With HSE06 on r2SCAN geometries, we obtain for an O atom (bonded to 2 In and 2 Zn; 3.82 Å from the defect) at an O vacancy holding two H (charge +2; as one H on metal and a hydroxyl; the missing O was bonded to 1 In, 1 Ga and 1 Zn; nearest metals Ga at 1.8 Å, In at 2.1 Å, Zn at 2.6 Å, Ga at 3.1 Å and Zn at 3.8 Å) in amorphous InGaZnO4 of low density (4.75 g/cm³) (remark: such values missed their lab check; a learned potential made the glass) a C_Q(¹⁷O) of -3.77 MHz.